First-principles data

r2SCAN+rVV10 gives Tl6TeO12 in R-3 a magnetization M of 0.0 μB per atom.

rev-vdW-DF2 predicts that GeAsTe in C2/m has a magnetization M of 0.0 μB per atom.

DFT-r2SCAN gives the strontium tin phosphide SrSnP in P4/nmm a magnetization M of 0.0 μB per atom.

r2SCAN+rVV10 gives Ba₃NbAs₃O in Pnma a magnetization M of 0.0 μB per atom.

vdW-DF3-opt2 gives the silver bismuth oxide AgBiO₂ in P2₁/m a magnetization M of 0.0 μB per atom.

r2SCAN+rVV10 gives GeTe2 in P21/c a magnetization M of 0.0 μB per atom.

DFT-r2SCAN predicts that the lanthanum bismuth oxide LaBiO₃ in R3c has a magnetization M of 0.0 μB per atom.

DFT-PBEsol gives SrCuBi in P63/mmc a magnetization M of 0.0 μB per atom.

DFT-r2SCAN predicts that Zr₂Ir₃In₂ intermetallic in R3m has a magnetization M of 0.0 μB per atom.

r2SCAN+rVV10 gives ordered Hg₀.₅Zn₀.₅Te₀.₂₅Se₀.₇₅ in C2 a magnetization M of 0.0 μB per atom.

r2SCAN+rVV10 predicts that the rubidium molybdenum sulfide RbMo₃S₃ in P6₃/m has a magnetization M of 0.0 μB per atom.

DFT-r2SCAN gives the scandium iridium aluminum silicide Sc₃IrAl₃Si₂ in P-62m a magnetization M of 0.0 μB per atom.

r2SCAN+rVV10 gives CaHg₂Se₂S in Cmc2₁ a magnetization M of 0.0 μB per atom.

r2SCAN+rVV10 gives Nd2EuS4 in I-42d (remark: 4f moments left out; the magnetic order is undecided) a magnetization M of 1.0 μB per atom.

DFT-r2SCAN gives rosenhahnite (Ca₃Si₃O₈(OH)₂) a magnetization M of 0.0 μB per atom.

DFT-r2SCAN predicts that Cs₂SiB₄O₉ in C2 has a magnetization M of 0.0 μB per atom.

r2SCAN+rVV10 predicts that stannic sulfate in C2/c has a magnetization M of 0.0 μB per atom.

DFT-r2SCAN predicts that the gold indium selenide AuInSe₂ in I-42m has a magnetization M of 0.0 μB per atom.

DFT-HSE06 gives the zirconium niobium oxide ZrNb₂O₇ in Pa-3 a magnetization M of 0.0 μB per atom.

r2SCAN+rVV10 gives the bismuth palladium telluride BiPd₂Te₃ in P3m1 a magnetization M of 0.0 μB per atom.

DFT-r2SCAN gives Ca₅Al₉ intermetallic in R-3m a magnetization M of 0.0 μB per atom.

DFT-r2SCAN predicts that antiperovskite Nd₃InN (remark: 4f moments left out) has a magnetization M of 0.0 μB per atom.

r2SCAN+U gives the magnesium vanadium oxide Mg₂VO₃ in I4/mmm a magnetization M of 0.0 μB per atom.

DFT-r2SCAN predicts that Ni4AlSi3 in Pm has a magnetization M of 0.0 μB per atom.

DFT-r2SCAN predicts that the nickel silicide Ni₅Si in Cmmm has a magnetization M of 0.3 μB per atom.

DFT-r2SCAN predicts that the scandium nickel germanide ScNi₂Ge in Fm-3m has a magnetization M of 0.0 μB per atom.

DFT-r2SCAN predicts that the zinc indium gallium oxide Zn₄InGaO₇ in P6₃/mmc has a magnetization M of 0.0 μB per atom.

r2SCAN+rVV10 predicts that T2-MgAl₂C₂ has a magnetization M of 0.0 μB per atom.

DFT-r2SCAN gives the titanium aluminum boride Ti₂AlB₂ in P-6m2 a magnetization M of 0.0 μB per atom.

DFT-r2SCAN predicts that the calcium platinum antimonide Ca₂Pt₃Sb₄ in I4/mmm has a magnetization M of 0.0 μB per atom.

DFT-r2SCAN gives the barium zinc germanide Ba₂Zn₆Ge₃ in P-62m a magnetization M of 0.0 μB per atom.

DFT-r2SCAN predicts that La4Pt3Zn in Pmm2 has a magnetization M of 0.0 μB per atom.